Calculated properties

compound & symmetry & case & functional & remark & result \\
\hline
cubic LiAsF$_6$ & Fm$\bar{3}$m & - & DD-PBE0 & - & calculated bandgap 12.98 eV \\
orthorhombic SrO$_2$ & Cmcm & - & BEEF-vdW & - & energy per atom referenced to the C2/c structure 46.24 meV atom⁻¹ \\
Ba2Sr2Ti2Te3Se5 & P1 & - & GGA-PBEsol & - & static k value 13.7 \\
BiAlF6 & R-3 & on the lattice of BiGaF6 & optB88-vdW & - & calculated min. direct gap 5.436 eV \\
tetragonal ScPd$_4$CuGa$_2$ & P4/mmm & - & GGA-PBEsol & - & B$_0$ 162 GPa \\
orthorhombic LuScS$_2$Br$_2$ & Pmm2 & - & HSE06+D3 & - & atomic volume 27.8 Å³ per atom \\
orthorhombic La$_2$CuAsS$_5$ & Ima2 & - & GGA-PBEsol & - & lowest zone-centre optic mode frequency (negative when imaginary) 34.12 cm⁻¹; one-third of the trace of the high-frequency dielectric tensor 11.65; n$_∞$ (orientational average) 3.414 \\
monoclinic BaSr$_5$S$_2$Se$_4$ & C2/m & - & GGA-PBEsol & - & E$_{form}$ -2.11 eV/atom \\
Eu2Mg4AgAu & Amm2 & - & GGA-PBEsol & - & avg. distance from Ag to its 9 NNs 2.946 angstrom \\
monoclinic W$_2$TiC$_2$Si & Cm & - & HSEsol+SOC & - & electronic DOS in a window of about ±0.2 eV centered on the Fermi energy 0.149 states/eV per atom \\
trigonal Sc$_3$Zn$_2$Ga & P$\bar{3}$m1 & +0.8% biaxial strain in the (0001) plane & HSEsol+SOC & - & calculated bandgap 0.00 eV \\
tetragonal Ge$_3$Si & P$\bar{4}$m2 & - & GGA-PBEsol & without LO-TO splitting & highest optical phonon frequency at Γ 395 cm⁻¹ \\